Calculated properties

Task: estimate the LAK on r²SCAN geometries result for a Ga atom (neighbours O at 1.83, 1.87, 1.87 and 1.88 Å; nearest metal Ga at 2.97 Å; 4.08 Å from the defect) at an O vacancy with one H 3.4 Å away (charge 0; as H on metal; the missing O was bonded to 3 Ga; the metals nearest to the vacant site are Ga at 2.2 Å, Ga at 2.4 Å, Ga at 2.6 Å, Ga at 3.1 Å and Ga at 3.3 Å) in a-Ga2O3 (remark: not checked against measurements; a learned potential made the glass; the isotropic part lacks core polarization; this form is never the stable one in HSE06).
Answer: ⁶⁹Ga isotropic hyperfine coupling constant 35.7 MHz, principal ⁶⁹Ga hyperfine coupling constant of smallest magnitude 33.1 MHz, intermediate-magnitude ⁶⁹Ga A-tensor principal component 33.4 MHz and largest-magnitude principal value of the ⁶⁹Ga hyperfine tensor 40.7 MHz

Q: What does HSE06 on r²SCAN geometries give for a Ga atom (neighbours O at 1.82, 1.84, 1.84 and 1.87 Å; nearest metal Ga at 3.08 Å; 4.58 Å from the defect) at an O vacancy holding one H (charge 0; as H on metal; the missing O was bonded to 1 In, 1 Ga and 1 Zn; nearest metals In at 1.5 Å, Ga at 1.8 Å, Zn at 2.2 Å, Zn at 3.4 Å and Zn at 3.5 Å) in low-density amorphous InGaZnO4 (5.24 g/cm³) (remark: not checked against measurements; a learned potential made the glass; this method's Ga and In couplings were 30 to 70% too small in two measured radicals; the isotropic part lacks core polarization; this form is never the stable one in HSE06)?
A: The ⁶⁹Ga isotropic hyperfine coupling constant is 74.6 MHz, the principal ⁶⁹Ga hyperfine coupling constant of smallest magnitude is 70.9 MHz, the intermediate-magnitude ⁶⁹Ga A-tensor principal component is 71.3 MHz and the largest-magnitude principal value of the ⁶⁹Ga hyperfine tensor is 81.6 MHz.

Q: What does DFT (r2SCAN) give for a Ga atom (neighbours O at 1.80, 1.80 and 1.92 Å; nearest metal Ga at 2.80 Å; 1.65 Å from the defect) with the most spin in its sphere at an O vacancy with one H 3.6 Å away (charge 0; as H on metal; the missing O was bonded to 2 Ga and 1 Zn; the metals nearest to the vacant site are Ga at 1.6 Å, Ga at 1.8 Å, Zn at 2.1 Å, Ga at 3.2 Å and Ga at 3.3 Å) in amorphous Ga-Zn mixed oxide with a molar Ga-to-Zn ratio of 2:1 (remark: not checked against measurements; a learned potential made the glass; this method's Ga and In couplings were 30 to 70% too small in two measured radicals; the isotropic part lacks core polarization; this form is never the stable one in HSE06)?
A: The ⁶⁹Ga isotropic hyperfine coupling constant is 1029 MHz, the principal ⁶⁹Ga hyperfine coupling constant of smallest magnitude is 964 MHz, the intermediate-magnitude ⁶⁹Ga A-tensor principal component is 966 MHz and the largest-magnitude principal value of the ⁶⁹Ga hyperfine tensor is 1158 MHz.

Q: What does LAK on r²SCAN geometries give for a Ga atom (neighbours O at 1.84, 1.90, 1.93 and 1.98 Å; H at 1.89 Å; nearest metal Zn at 2.89 Å; 1.89 Å from the defect) at an O vacancy holding one H (charge 0; as H on metal; the missing O was bonded to 2 In and 1 Ga; nearest metals Ga at 1.6 Å, In at 1.7 Å, Ga at 3.3 Å, In at 3.4 Å and Zn at 3.5 Å) in amorphous multicomponent oxide with In, Ga and Zn cations in a mole ratio of 2:1:2 (remark: not checked against measurements; a learned potential made the glass; it may ionize in a larger cell; the isotropic part lacks core polarization; this form is never the stable one in HSE06)?
A: The ⁶⁹Ga isotropic hyperfine coupling constant is 40.6 MHz, the principal ⁶⁹Ga hyperfine coupling constant of smallest magnitude is 33.9 MHz, the intermediate-magnitude ⁶⁹Ga A-tensor principal component is 35.1 MHz and the largest-magnitude principal value of the ⁶⁹Ga hyperfine tensor is 52.8 MHz.